First-principles data

Within ωB97M-V/SMD//B3LYP-D4, the aqueous cleavage of the Si-C bond of SiF-CH2 at a corner of the cage Si4(CH2)6, whose other corners bear H (a cluster model of SiC) by HF2⁻ (plus 3 explicit H2O, etchant conc. 1 M, proceeding associatively) (remark: this method missed its lab check) is found to have an electronic energy of the pre-reaction complex with respect to the separated reactants of -26.0 kJ/mol, a ΔE$_{elec}$ of TS1 (Si-F formation) vs. separated reactants of 42.6 kJ/mol, an electronic energy of the adduct intermediate relative to the separated reactants of 36.7 kJ/mol, an electronic energy of TS2 (Si-C bond cleavage and H transfer) relative to the separated reactants of 104.5 kJ/mol and an electronic energy ΔE of the product complex referenced to the free reactants of -96.6 kJ/mol. the reaction HCHO* → HCO* + H* on Sc/Si-terminated ScSi(010) (axes c < a < b) was studied in harmonic transition-state theory on r2SCAN+rVV10//rev-vdW-DF2 (remark: the same calculation in rev-vdW-DF2 missed its lab check on barriers; the program warned about an electronic state), where its 300 °C reverse rate constant per site at unit coverages, log10(k/s⁻¹) equals 5.5. Cr on Al's site in AlSb (space group F-43m) was studied in DD-RSH-CAM (remark: this charge state isn't settled), where its nearest-neighbor Cr-Sb distance (charge state -2) equals 2.68 Å and its distance of the Cr atom from the lattice site, charge -2 equals 0.06 Å. Within r2SCAN-D4//ωB97X-D3(BJ), gaseous Al(NH2)3 (name: triamidoaluminium) (remark: not checked against measurements) is found to have an adiabatic ionization potential of 8.56 eV. Within hybrid DFT (HSE06), the point defect Cu$_{\mathrm{Ga}}$ in CuAu-ordered Ga$_{0.5}$Al$_{0.5}$As (chemically ordered alloy, elemental reservoirs (Δμ$_{i}$ = 0 for all species)) (remark: not checked against measurements) is found to have a formation energy (E$_{F}$ = E$_{g}$/2) of 1.80 eV, a most stable charge state with the Fermi level at midgap of -2 e, a defect formation energy of the 0 charge state for E$_{F}$ at the valence band edge of 2.53 eV, a defect formation energy of the -1 charge state for E$_{F}$ at the valence band edge of 2.87 eV and a defect formation energy of the -2 charge state for E$_{F}$ at the valence band edge of 3.65 eV. a Si dangling bond (backed by two Si and one O) near the interface of SiO2 on Si(001) under 1.5% biaxial tension (depth 0.8 Å in Si at interface 2, E$_{F}$ at the Si valence-band maximum, relative to isolated H$_{2}$ molecules) was studied in HISS (remark: one site in one model; not checked against measurements), where its ΔE$_{f}$ (q = +1) from the H-terminated site equals 0.60 eV, its ΔE$_{f}$ (q = 0) from the H-terminated site equals 1.17 eV and its ΔE$_{f}$ (q = -1) from the H-terminated site equals 2.81 eV. gaseous FeCp (name: (cyclopentadienyl)iron) was studied in B2GP-PLYP-D3(BJ)//ωB97X-D3(BJ) (remark: not checked against measurements), where its vertical detachment energy (VDE) of the anion equals 0.66 eV. A Zn atom (neighbours O at 1.91, 1.91, 1.95 and 2.48 Å; nearest metal Ga at 3.02 Å; 4.51 Å from the defect) at an O vacancy (charge +1; the missing O was bonded to 3 Ga; nearest metals Ga at 1.7 Å, Ga at 1.8 Å, Ga at 2.3 Å, Ga at 3.4 Å and Ga at 3.4 Å) in amorphous Ga-Zn oxide (Ga:Zn = 5:1) was studied in DFT (r2SCAN) (remark: a learned potential made the glass; this form is never the stable one in HSE06), where its spin-up minus spin-down s-electron count in the atomic PAW sphere equals 0.003 electrons, its n$_{p}$↑ − n$_{p}$↓ within the atomic PAW sphere equals 0.002 electrons and its d-orbital spin population in the atom's PAW sphere equals 0.003 electrons. Within r2SCAN on r2SCAN+rVV10 geometries, 2H-MoTe$_{2}$ (P63/mmc) with 12.5% of the Mo atoms replaced by Ta (1.6×10²¹ cm⁻³) (bulk layered material, ordered neutral dopants, lattice constants fixed at pristine r2SCAN+rVV10 values, SOC neglected) (remark: the same calculation in HSE06 missed its lab check) is found to have a Drude optical mass parallel to c for the rigid valence bands of the undoped host with the same number of holes of 2.82 m_e and an optical effective mass in the plane normal to c of the pure host with the Fermi level rigidly shifted to give the same hole density of 1.14 m_e. the gas-phase reaction MoOCl4 + Si(OOH)(OSiH3)3 → Mo(OOSi(OSiH3)3)(OH)Cl4 (second reactant: a molecular model of a hydroperoxide; surface modeled: silica) was studied in transition-state theory with Eckart tunneling on r2SCAN-D4//ωB97X-D3(BJ) (remark: not checked against measurements; another of the model's groups binds in the highest saddle, which may lie too low), where its log₁₀ of the rate coefficient in cm³ molecule⁻¹ s⁻¹ at 100 °C in the high-pressure limit equals -27.8, its log₁₀ of the rate coefficient in cm³ molecule⁻¹ s⁻¹ at 200 °C in the high-pressure limit equals -25.7, its log₁₀ of the rate coefficient in cm³ molecule⁻¹ s⁻¹ at 300 °C in the high-pressure limit equals -24.3 and its log₁₀ of the rate coefficient in cm³ molecule⁻¹ s⁻¹ at 400 °C in the high-pressure limit equals -23.3. Within scalar-relativistic LDA, an isolated pair of neutral Hg and Tl atoms (lowest electronic state found, relative to the separate atoms) (remark: not checked against measurements; lacks spin-orbit coupling, which matters here) is found to have an interaction energy at a separation of 1.2 Å of 169.7 eV, an interaction energy at a separation of 1.3 Å of 112.0 eV, an interaction energy at a separation of 1.4 Å of 73.58 eV, an interaction energy at a separation of 1.5 Å of 48.34 eV, an interaction energy at a separation of 1.6 Å of 31.34 eV and an interaction energy at a separation of 1.8 Å of 12.84 eV. The reaction C4H10O3P* → C4H10O2P* + O* at a full inhibitor layer of butylphosphonic acid (bound by BuPO3H2 → PC4H10O3* + ½ H2; 5.4 per nm²) on bare Cu(111) surface (1.48 nm² supercell) was studied in rev-vdW-DF2//r2SCAN+rVV10 (remark: r2SCAN+rVV10 missed its lab check on layers' densities and losses; other bonds change too; the products may lie far above their lowest places), where its ΔE$_{rxn}$ to the adsorbed products equals 2.04 eV. the gas-phase ion-pair formation e⁻ + Fe(CO)4(SMe2) → Fe(CO)3(SMe2)⁻ + CO⁺ + e⁻ was studied in B2GP-PLYP-D3(BJ)//ωB97X-D3(BJ) (remark: not checked against measurements; the double hybrid and the other functionals disagree; spin-contaminated), where its thermochemical threshold at 0 K equals 16.29 eV. Within RPBE//rev-vdW-DF2, the reaction Al(CH3CH(CH2)CH3)3(g) + RuO4(g) → RuAl(s) + 3/2 CH3CH(CH3)CH3(g) + 3/2 CH3C(CH2)CH3(g) + 2 O2(g) (remark: this method missed its lab check, putting depositions too far uphill) is found to have a ZPE-uncorrected reaction energy (electronic energies only) of 1.61 eV, a Gibbs free energy change at 200 °C for gaseous reactants and products each at 1 bar of -0.66 eV, a Gibbs free energy change at 300 °C for gaseous reactants and products each at 1 bar of -1.11 eV and a Gibbs free energy change at 400 °C for gaseous reactants and products each at 1 bar of -1.55 eV. Within PBE0-D3(BJ)//ωB97X-D3(BJ), gaseous WF2 (name: tungsten difluoride) (remark: the singlet is spin-contaminated, so the true gap is probably about twice this; a ground state's spin is unsure) is found to have an electronic energy difference (singlet minus triplet) of 0.24 eV. Within ωB97M-V//ωB97X-D3(BJ), the gas-phase dissociation MoCp(NH2)2⁻ → MoCp(NH2)⁻ + NH2 (remark: not checked against measurements; a ground state's spin is unsure) is found to have a ΔE$_{diss}$(0 K) of 3.29 eV.